We ran r2SCAN+rVV10 with HSE06 band edges on 1L-GaTe/Ag (111) (remark: this method failed a lab check: a barrier's change between two contacts, against spectra) and found that its electron barrier is 0.449 eV and its hole barrier is 1.67 eV.
When a hexagonal Ru (10$\bar{1}$0)/rhombohedral InF$_{3}$ (10$\bar{1}$4) Schottky contact is calculated with r2SCAN+rVV10 with HSE06 band edges (remark: this method failed a lab check: a barrier's change between two metals on one substrate), the electron barrier is 1.68 eV and the hole barrier is 4.75 eV.
Measurements on Ag on ZnS find a Schottky barrier for electrons of 1.65 eV (300 K). When a fcc Ag (111)/cubic ZnS (111)B Schottky contact, fit 2 is calculated with r2SCAN+rVV10 with HSE06 band edges (remark: this method failed a lab check: a barrier's change between two metals on one substrate), the electron barrier is 2.02 eV and the hole barrier is 1.39 eV.
When Au (001) bonded to Sr-ended orthorhombic perovskite-structured SrHfO$_{3}$ (010) is calculated with r2SCAN+rVV10 with HSE06 band edges, the electron barrier is 3.40 eV.
We ran r2SCAN+rVV10 with HSE06 band edges on Fd-3m Ti2C(100) on Fm-3m MgO(100), fit 2 (remark: this method failed a lab check: a barrier's change between two metals on one substrate) and found that its electron barrier is 2.67 eV and its hole barrier is 4.03 eV.
When GaP (001) with a ScSi overlayer is calculated with r2SCAN with HSE06 band edges (remark: this method failed a lab check: a barrier's change between two contacts on one III–V crystal; this method failed a lab check: a barrier's change between two nitrides or other such compounds on Si or Ge), the electron barrier is 0.874 eV and the hole barrier is 1.36 eV.
When Ce (001) bonded to cubic perovskite-structured KMgF$_{3}$ (110) is calculated with r2SCAN+rVV10 with HSE06 band edges, the electron barrier is 2.03 eV.
We ran r2SCAN+rVV10 with HSE06 band edges on Re (0001) bonded to scheelite-structured SrMoO$_{4}$ (112) and found that its electron barrier is 1.11 eV.